{"formula": "amorphous mixed oxide of indium, gallium and zinc in the atomic proportions 10:1:1", "case": "O atom (bonded to 3 In; 2.93 Å from the defect) at an O vacancy holding one H (charge +1; as H on metal; the missing O was bonded to 3 In; nearest metals In at 1.8 Å, In at 2.2 Å, In at 2.3 Å, In at 3.2 Å and In at 3.6 Å)", "xc": "LAK on r²SCAN geometries", "remark": "such values missed their lab check; a learned potential made the glass", "quadrupole coupling C_Q of ¹⁷O [MHz]": 5.38}
{"formula": "gaseous Al(N(CH3)2)2(MeCp)", "case": "10 Pa in 100 Pa of N2", "xc": "unimolecular rate theory on ωB97M-V//PBE0-D3(BJ)", "remark": "this method missed its lab check on main-group rates", "log10 of an upper bound on the total one-step unimolecular decomposition rate in s⁻¹ (100 °C)": -12.3, "log10 of an upper bound on the total one-step unimolecular decomposition rate in s⁻¹ (200 °C)": -6.5, "log10 of an upper bound on the total one-step unimolecular decomposition rate in s⁻¹ (300 °C)": -2.3, "log10 of an upper bound on the total one-step unimolecular decomposition rate in s⁻¹ (400 °C)": 0.6, "temperature at which an upper bound on the total one-step unimolecular decomposition rate reaches 0.01 s⁻¹ [°C]": 305}
{"formula": "Br⁺ fragment ion production via e⁻ + PH2Br → PH2 + Br⁺ + 2e⁻ in the gas phase", "xc": "ωB97M-V//ωB97X-D3(BJ)", "remark": "not checked against measurements", "thermochemical threshold energy at 0 K [eV]": 14.42}
{"formula": "gaseous InMe2Cl", "case": "name: chlorodimethylindium", "xc": "binary-encounter-Bethe (BEB) theory on Hartree-Fock orbitals with an ωB97M-V threshold", "remark": "not checked against measurements", "peak total electron-impact ionization cross section [Å²]": 13.1, "electron energy at the peak of the ionization cross section [eV]": 73}
{"formula": "M-phase (P21/c) ZrO2 (-101) film with 6 layers of metal ions and vacuum on both sides", "case": "bare", "xc": "HSE06 on r²SCAN+rVV10 geometries", "remark": "not checked against measurements", "surface energy (mean of both faces) [J/m²]": 1.31, "energy relative to the bulk monoclinic (P21/c) phase [meV per cation]": 482.7, "magnitude of the difference between its faces' vacuum levels [eV]": 0.00}
{"formula": "the gas-phase dissociative electron attachment e⁻ + TaMeCl → TaCl + CH3⁻", "xc": "B2GP-PLYP-D3(BJ)//ωB97X-D3(BJ)", "remark": "not checked against measurements; includes a large, rough spin-orbit shift; a ground state's spin is unsure; spin-contaminated", "thermochemical threshold energy at 0 K [eV]": 3.06}
{"formula": "clean (0001) facet of Ru", "case": "reaction [C2H5O]* + Ru(EtCp)2 → EtCp* + [C2H5O]Ru(EtCp) (Ru(EtCp)2 = bis(ethylcyclopentadienyl)ruthenium) at a full inhibitor layer of ethanol (bound by EtOH → C2H5O* + ½ H2; 5.7 per nm²), less one molecule per cell,, 1.57 nm² cell, gas at 10 Pa", "xc": "transition-state theory on rev-vdW-DF2//r²SCAN+rVV10", "remark": "not checked against measurements; from a constrained structure, not a true saddle; with estimated vibrations", "log10 of the rate constant of the reaction from the adsorbed state in s⁻¹ (250 °C)": -15.0}
{"formula": "isolated Sc⁰–Hf⁰ atom pair", "case": "lowest electronic state found, spin-unrestricted", "xc": "scalar-relativistic r²SCAN", "expectation value of S² (0.7 Å apart)": 0.76, "expectation value of S² (0.8 Å apart)": 3.75, "expectation value of S² (0.9 Å apart)": 3.76, "expectation value of S² (1 Å apart)": 0.76, "expectation value of S² (1.1 Å apart)": 3.76, "expectation value of S² (1.2 Å apart)": 3.76}
{"formula": "4H-silicon carbide", "sg": "#186", "case": "Ge–O defect pair (Ge_Si–O_C), 4H polytype, charge +2, C3v symmetry", "xc": "PBEsol at r²SCAN's lattice", "mean distance from O to 3 Si neighbours (for the defect's O) [Å]": 1.939}
{"formula": "amorphous In-Zn-O with In:Zn = 1:5", "case": "hydroxyl's O at interstitial H (charge +1)", "xc": "LAK ΔSCF on r²SCAN geometries", "remark": "a learned potential made the glass; most sites include a lasting rearrangement of the glass", "scatter (1σ) of the core-level O 1s binding-energy shift (over 8 sites) [eV]": 0.43}
{"formula": "sapphire (alumina)", "case": "Ni substitutional on Al (Ni_Al), charge +1, no free-carrier scattering, 1e20 defects/cm³, averaged over directions", "xc": "HSE06 (partly with r²SCAN force constants) + T-matrix and Boltzmann transport", "remark": "the same calculation in r2SCAN missed its lab check on dopants that give free carriers", "lattice thermal conductivity at 300 K (with only the defect's mass change) [W/(m K)]": 34.2}
{"formula": "freestanding (11-20)-oriented film of wurtzite ZnO (P63mc, 3 cation layers thick)", "case": "bare", "xc": "LDA on r²SCAN+rVV10 geometries", "remark": "not checked against measurements", "surface energy (mean of both faces) [J/m²]": 1.27, "energy relative to the bulk wurtzite (P63mc) phase [meV per cation]": 766.8, "magnitude of the difference between its faces' vacuum levels [eV]": 0.00}
{"formula": "gas-phase reaction [ZnH(NEtMe)]2 → 2 ZnH(NEtMe)", "xc": "ωB97M-V//PBE0-D3(BJ)", "remark": "not checked against measurements; unsure, as CCSD(T) disagrees", "dissociation enthalpy at 298 K [kJ/mol]": 140.1, "Gibbs energy of reaction at 298 K and 1 bar [kJ/mol]": 80, "Gibbs energy of reaction at 500 K and 1 bar [kJ/mol]": 38, "Gibbs energy of reaction at 700 K and 1 bar [kJ/mol]": -2}
{"formula": "gaseous CHI2", "case": "name: diiodomethyl radical", "xc": "B2GP-PLYP-D3(BJ)//ωB97X-D3(BJ)", "remark": "not checked against measurements", "vertical ionization energy [eV]": 7.68, "vertical electron affinity [eV]": 0.86, "adiabatic electron affinity [eV]": 1.83, "anion vertical detachment energy [eV]": 2.66}
{"formula": "LaF3(0001)", "case": "ligand transfer F* + SiCl4 → Cl* + SiFCl3, which hands Cl to a top La atom (originally bonded to 9 F; already with 1 Cl in place of as many F), 1.33 nm² cell", "xc": "rev-vdW-DF2//r²SCAN+rVV10", "remark": "not checked against measurements; other bonds change too", "reaction energy (from the separated reactants to the separated products) [eV]": -0.50, "reaction energy (from the separated reactants to the adsorbed products, before desorption) [eV]": -1.00, "desorption energy of the gaseous product [eV]": 0.50}
{"formula": "H adatoms on the Si-terminated (011) surface of IrSi (axes b < a < c)", "case": "1.57 nm² cell", "xc": "r²SCAN+rVV10//rev-vdW-DF2", "remark": "not checked against measurements", "mean formation energy per adsorbate (0.6 per nm², against H2(g)) [eV]": -0.53, "mean formation energy per adsorbate (7.6 per nm², against H2(g)) [eV]": -0.62, "mean formation energy per adsorbate (10.2 per nm², against H2(g)) [eV]": -0.63, "mean formation energy per adsorbate (12.7 per nm², against H2(g)) [eV]": -0.57, "mean formation energy per adsorbate (17.8 per nm², against H2(g)) [eV]": -0.41}